Q: What does r2SCAN give for a free-standing [2-1-10] NW (diameter 0.87 nm) of Ti (P6_3/mmc) (10 atoms per unit cell, T = 300 K, transport along the wire axis, projected onto atomic spheres) (remark: magnetic here, unlike the bulk, perhaps spuriously; functionals differ widely on its moments; a lower magnetic state may have been missed)?
A: The G_undercoordinated/G_total (ballistic) is 89.0 %.

Q: What does HSE06-D3(BJ)//r²SCAN+rVV10 with a CCSD(T) cluster correction give for the etch step (*Si)GeF3 + HF(g) → *SiH + GeF4(g) (HF breaking the last Ge-Si back bond; once the site has reacted with 2 HF) on (100)-oriented Si0.5Ge0.5 with a 2×1 surface whose dimer atoms each carry one H (Ge site with initial Ge-F bond lengths of 1.73, 1.75 and 1.75 Å and Ge-Si of 2.39 Å, cleavage of the 2.39 Å bond, 1.22 nm² surface cell) (remark: not checked against measurements; one random arrangement of the alloy)?
A: The energy of adsorption before reaction (negative = favourable) is -0.34 eV.

Q: What does PBEsol give for Be diffusion along the coincidence interface between Rh (111) and the Al-terminated (0001) face of α-Al2O3 (3:1 coincidence cell, rotation angle 30°, Al2O3 strained by -2.2% and -2.2%) (remark: the same calculation in r2SCAN missed its lab check; an idealized interface; the cell's two interfaces act on each other across the thin layer)?
A: The total activation energy for diffusion along [-101] is 1.53 eV, the total activation energy for diffusion along [1-21] is 1.53 eV, the activation energy in the easiest direction minus the bulk value is -1.83 eV and the Qgb − Qv + E_seg (minimum over directions, E_seg < 0 for segregation) is -3.50 eV.

Q: What does DD-r²SCAN give for silicon on the aluminum site (Si_{Al}) in α-Al2O3 (R-3c) (N↑ − N↓ equivalent to 0 μB at q = -1 and 1 μB at q = -2) (remark: it has rearranged away from the named sites)?
A: The double acceptor level (-/2-) above Ev is 8.80 eV and the double acceptor level (-/2-) below Ec is 1.35 eV.

Task: estimate the BEEF-vdW on rescaled rev-vdW-DF2 geometries result for N in-diffusion at Si/Ti-terminated TiSi(210) (axes b < c < a, 1.0 N atoms/nm², from its most stable site up to 2.15 Å deep to that 2.15 to 4.3 Å deep) (remark: not checked against measurements).
Answer: overall energy barrier without zero-point correction 1.43 eV

Task: estimate the r²SCAN+rVV10//rev-vdW-DF2 result for SiH3N(CH3)2* → SiH2N(CH3)2* + H* on Ni/Si-terminated NiSi(111) with 1.9 (Cp) per nm² already adsorbed (A = 1.54 nm²) (remark: the same calculation in rev-vdW-DF2 missed its lab check on clean surfaces' barriers; the saddle has no imaginary mode on a rigid slab; any barrier to entering the layer is left out; the saddle is mainly another motion than the bond's breaking).
Answer: transition-state energy referenced to the vapour-phase reactant -0.77 eV

Q: What does HSE06 give for a fluorine–magnesium defect pair (F_{i}–Mg_{Zn}) in InGaZnO4 (P2/m) (ordered cation arrangement, net magnetization 1 μB (q = 0), 0 μB (q = -1)) (remark: the same atoms are lower as another defect; from an extrapolated curve; such values missed their lab check)?
A: The Franck–Condon shift dFC in charge state 0, from the geometry of charge state -1 is 1.07 eV and the Huang–Rhys S of the final charge state 0 after a vertical transition at the geometry of charge state -1 is 46.

Task: estimate the DD-PBE0 on HSE06 geometries result for Be on B's site next to Be on B's site in h-BN (P63/mmc) (at the measured lattice, charge +1, spin 3/2, about C1 symmetry, nucleus: B with 3 N at 1.43 to 1.45 Å, 1.43 Å from the atom with the most spin).
Answer: isotropic ¹¹B hyperfine coupling constant -8.87 MHz, axial part b of the boron-11 hyperfine tensor (where A∥ = a + 2b) 1.39 MHz, ¹¹B nuclear quadrupole coupling eQV_zz/h 3.88 MHz and net unpaired spin inside the atomic Voronoi polyhedron 0.002 electrons

Q: What does r2SCAN give for the metal atom (of those within 4 Å) whose 1s level changes most at an O vacancy (charge +2) in In-Ga-Zn oxide (amorphous, 1:4:1 metal atomic ratio) (remark: such values missed their lab check; a learned potential made the glass; most sites include a lasting rearrangement of the glass)?
A: The zinc-67 quadrupolar coupling magnitude C_Q averaged across 8 sites where the atom is zinc is 34.4 MHz, the min abs(C_Q) of ⁶⁷Zn over 8 sites where the atom is Zn is 10.9 MHz, the 8-site maximum of the magnitude of C_Q = eQV_zz/h for Zn-67 where the atom in question is Zn is 50.5 MHz, the site-to-site variation in the absolute ⁶⁷Zn quadrupole coupling constant C_Q (1σ, 8 zinc sites) is 14.4 MHz, the average absolute value of e²qQ/h (C_Q) for ⁷¹Ga at 21 such sites occupied by gallium is 24.7 MHz and the absolute ⁷¹Ga C_Q (lowest of 21 sites where that metal is Ga) is 5.3 MHz.

Task: estimate the HSE06 result for interstitial O near the orthorhombic Hf0.5Zr0.5O2(100)/amorphous Al2O3 interface (2.4 Å inside a-Al2O3 from interface 1, Al coordination number 4 (q = 0) and 3 (q = -2)) (remark: one site in one model).
Answer: net spin magnetic moment in charge state -1 1 Bohr magnetons, shortest bond distance from the O atom, to a neighbouring Al, charge state -1 1.778 angstrom, IAO charge of the O atom, charge state -1 -0.78 e and max. Hirshfeld spin per atom (O, q = -1) 0.54 Bohr magnetons

Task: estimate the PBEsol (partly with r²SCAN force constants) + T-matrix and Boltzmann transport result for copper at an interstitial site (Cu_{i}) in diamond (C) (-2 charge state with 1 unpaired e⁻, excluding scattering by free carriers) (remark: the same calculation in r2SCAN missed its lab check on dopants that give free carriers; leaves out scattering by the defect's spin or reorientation; rough, as it's largely extrapolated to long waves; from a small supercell, whose images affect the defect strongly).
Answer: phonon heat conductivity for 1 × 10²¹ defects per cubic centimeter at 300 K 72.8 W/mK

Q: What does HSE06 on r²SCAN+rVV10 geometries give for antipolar orthorhombic (Pbca) ZrO2 with Tm on 12.5% of the cation sites and compensating vacancies on 3.12% of the O sites (stress-free, one quasi-random Zr28Tm4O62 cell) (remark: not checked against measurements; 4f levels left out)?
A: The E_HOMO − E_HOMO(polar Pca2_1 phase), anion-aligned is -0.11 eV and the conduction band minimum relative to that of the polar Pca21 phase (aligned at the anions) is 0.06 eV.

Q: What does ωB97M-V/C-PCM//B3LYP-D4 give for the aqueous cleavage of the Si-O bond of Si(CH3)2-O in the ring Si(CH3)2O(SiH2O)3 (a cluster model of a low-k organosilicate) by acid hydrolysis with H3O⁺ (3 additional explicit water molecules, 1 M etchant, associative mechanism) (remark: this method missed its lab check; in ωB97M-V/SMD it lies below a neighboring minimum, so is no barrier from that side; probably too high, as the hydronium must stay beside the bond)?
A: The ΔG(separated reactants → TS2) for Si–O bond cleavage with transfer of hydrogen at 25 °C is 101.3 kJ mol⁻¹.

Task: estimate the ωB97M-V//ωB97X-D3(BJ) result for the product complex of the gas-phase reaction Ru(dmpd)2 + Si(NH2)4 → Ru(dmpd)(NH2) + Si(NH2)3(CH(C(CH2)(CH3))2) (singlet; second reactant: a molecular model of an amino group; surface modeled: silicon nitride; dmpd: 2,4-dimethylpentadienyl) (remark: not checked against measurements).
Answer: relative enthalpy at 298 K (vs. separated reactants) 135.4 kJ mol⁻¹

Q: What does HSE06 on r²SCAN geometries give for mode I cleavage on (01-11) in SiO2 (P3_121) (α-quartz form, split where the interplanar distance is 0.94 Å, O atoms topmost on each fracture face) (remark: not checked against measurements; the slab may have begun to change phase, so it may depend on the thickness; the clean faces are a reconstruction, which may need heat to form; may depend on the slab's thickness; the indices depend on the axes' setting, which may be turned 180° about c from the usual one)?
A: The relaxed W_sep (1×1 cell, total for the two surfaces) is 2.26 J m-2.

Task: estimate the r2SCAN result for a Ga atom (bonded to 5 O; to 4 O without the defect; 3.97 Å from the defect) at an O vacancy with one H 2.5 Å away (charge -1; as H on metal; the missing O was bonded to 3 Ga; the metals nearest to the vacant site are Ga at 1.1 Å, Ga at 1.6 Å, Ga at 2.5 Å, Ga at 3.1 Å and Ga at 3.4 Å) in amorphous Ga2O3 (remark: such values missed their lab check; a learned potential made the glass; metals trap two of the electrons).
Answer: ⁷¹Ga quadrupolar coupling constant C_Q 17.6 MHz and quadrupole asymmetry parameter η 0.70

Task: estimate the PBEsol on rescaled r²SCAN geometries result for a single Cl atom inserted into amorphous Ru70Ta30 (in one cell, at the most stable site, with nearby atoms Ru 2.30, Ru 2.35, Ru 2.41, Ta 2.51, Ta 2.59, Ru 2.74, Ta 3.00, Ta 3.06 Å away, without zero-point energy) (remark: not checked against measurements; a most stable site has a host atom moved to another place, and a lower one may have been missed; a learned potential made the glass).
Answer: absorption energy per atom at the most stable site relative to Cl2 gas 1.21 eV

Task: estimate the HSE06 result for strontium on the tungsten site (Sr_{W}) in WO3 (P2_1/c) (remark: the host's gap is unsure).
Answer: transition level (4+/2+) above Ev 0.99 eV, transition level (4+/2+) below Ec 2.17 eV, transition level (2+/0) above Ev 1.42 eV, transition level (2+/0) below Ec 1.74 eV, transition level (0/2-) above Ev 1.69 eV and transition level (0/2-) below Ec 1.47 eV

Q: What does rev-vdW-DF2 give for a single Ta adatom on hydroxylated monoclinic HfO2(-111), with 2.3 terminal OH and 2.3 bridging OH per nm² (not restricted to non-reactive adsorption) (remark: the same calculation in r2SCAN+rVV10 missed its lab check; may include a change of the surface itself; it reacts with the surface, and a lower structure may well be missing)?
A: The energy released on adsorbing a free atom from vacuum (positive if exothermic) is 4.36 eV.

Q: What does rev-vdW-DF2 give for CN adsorbed on Si-terminated Mo3Si(110) precovered with 17.7 Si per nm² (1.35 nm² cell) (remark: the surface itself rearranges; the search may have missed a lower arrangement of the layer)?
A: The d(C_ads–Si_surf), shortest is 1.93 angstrom, the d(N_ads–Si_surf), shortest is 1.83 angstrom and the C–N bond length in the adsorbate is 1.42 angstrom.

Q: What does LAK on r²SCAN geometries give for an O atom (bonded to 4 In at 2.12 to 2.52 Å) in amorphous In-Ga oxide (In:Ga = 3:1) (defect-free, quenched sample 8) (remark: such values missed their lab check; a learned potential made the glass)?
A: The C_Q(¹⁷O) is 1.93 MHz.

Task: estimate the HSE06 result for a phosphorus–germanium defect pair (P_{Si}–Ge_{Si}) in β-Si3N4 (P6_3/m) (overall spin moment 1 μB when the defect charge is 0, 0 μB when it is -1, metastable arrangement when it is -1) (remark: one charge is never the lowest (negative U)).
Answer: offset ΔQ of the potential energy curve minima for charge states 0 and -1 3.05 amu^½ Å and maximum atomic displacement between charge states 0 and -1 0.52 angstrom

Task: estimate the r²SCAN+rVV10 result for the Mn_2 cluster on a 1T-PtSe2 monolayer (remark: this method missed its lab check; reactions weren't searched for, so a lower one may exist).
Answer: energy of the surface-bond-breaking configuration relative to the lowest-energy intact configuration -2.07 eV

Task: estimate the rev-vdW-DF2 result for SiH3SiH2SiH2 adsorbed on a silicon-terminated TaSi2(10-12) slab precovered with 7.9 bromine atoms per nm² (A = 1.53 nm²) (remark: the surface itself rearranges; the layer rearranges into a higher form than its reference, and a lower one may exist; the layer has a lower arrangement that the search missed; may include a further rebuilding of the surface).
Answer: q_Bader(ads) 0.04 e, work function change upon adsorption, ΔΦ -0.35 eV and highest unscaled harmonic adsorbate frequency ω_max 2177 cm⁻¹

Q: What does PBEsol give for Ni (Fm-3m) (under [111] uniaxial tensile stress)?
A: The transverse strain perpendicular to the loading direction and to [1-10] at 1% tensile strain is -0.2 %, the transverse strain perpendicular to the loading direction and to [1-10] at 2.5% tensile strain is -0.5 %, the transverse strain perpendicular to the loading direction and to [1-10] at 5% tensile strain is -1.0 %, the transverse strain perpendicular to the loading direction and to [1-10] at 7.5% tensile strain is -1.3 %, the transverse strain perpendicular to the loading direction and to [1-10] at 10% tensile strain is -1.7 % and the transverse strain perpendicular to the loading direction and to [1-10] at 12.5% tensile strain is -1.9 %.

Q: What does r²SCAN+rVV10 give for the reaction Si-O + HCl → Si-Cl + H-O of one molecule with one Si-O bond in SiOₓ glass (x = 1.5, simulated as Si44O66) (at one 1.66 Å bond picked for a low transition state, with the attacked Si bonded to 2 O and 2 Si, and the leaving O to 2 Si at an angle of 145° to the bond, before the molecule comes) (remark: the glass is a bond-switching model)?
A: The Bader effective charge of the Si being attacked is 1.66 e and the Bader charge of the leaving oxygen is -1.64 e.

Q: What does harmonic transition-state theory on RPBE//rev-vdW-DF2 give for the reaction Rh(CH2CHCHCH2)(Cp)* → Rh(CH2CHCCH2)(Cp)* + H* on Rh(111) precovered with 1.9 (Cp) per nm² (A = 1.57 nm²) (remark: DFT didn't follow the whole path; may be too fast, as any rise to the separated fragments isn't counted)?
A: The log10 of the reactive sticking coefficient at 300 °C, neglecting site blocking by the layer is -28.5.

Task: estimate the r²SCAN with a full core hole result for an O atom (neighbours Zn at 1.95 Å (which has 4 O), Zn at 1.97 Å (4 O), Zn at 1.98 Å (4 O), Zn at 1.99 Å (4 O)) in Ga-Zn-O in the amorphous phase (Ga:Zn at. ratio 1:5) (sample 4, generated by quenching, no defect introduced, smeared by 1 eV, energy axis anchored to the peak position measured for ZnO) (remark: not checked against measurements; a learned potential made the glass).
Answer: O K-edge XAS peak cross-section (1st of 3 peaks) 1.01 Mb, X-ray absorption cross-section σ at the 2nd of 3 O K-edge peaks 0.42 Mb and photoabsorption cross-section σ at the 3rd of 3 O K-edge peaks 0.43 Mb

Task: estimate the r²SCAN+rVV10 result for the band of the Ir-H stretch of IrH bonded to 9 Ir and Si (one mode per cell) at the reacting site before the step SiH2Cl* → SiH2* + Cl* (earlier: SiH2Cl2 dissociates at its bond to Cl) on clean Ir(111) surface (simulation cell of 1.0 nm²) (remark: not checked against measurements; one H had left the Si atom beforehand, which the equation doesn't show).
Answer: per-cell infrared absorption intensity for light polarized normal to the surface 0.7 km/mol

Task: estimate the RPBE//rev-vdW-DF2 result for the reaction Al(CH3)3* → Al(CH3)2* + CH3* on Al/Ir-terminated IrAl(110) precovered with 7.8 CH3 per nm² (1.02 nm² cell) (remark: this method puts whole depositions too far uphill; an adsorbed state may be short-lived).
Answer: energy of reaction with all species adsorbed separately 2.55 eV

Task: estimate the r²SCAN+rVV10 result for isolated Mn_ad on Ru(0001) (biaxial tension, ε = 1.5%) (remark: this method missed its lab check on metal adatoms).
Answer: adatom adsorption energy E_ads (gas-phase atom as zero, negative if bound) -3.712 eV

Q: What does r²SCAN+rVV10 give for wurtzite ZnO containing 4.17 at.% cobalt relative to total cations (relaxed lattice parameters and positions (zero stress), one Zn46Co2O48 SQS, no configurational averaging)?
A: The average Bader charge of Zn is 1.29 e, the average Bader charge of Co is 1.28 e and the average Bader charge of O is -1.29 e.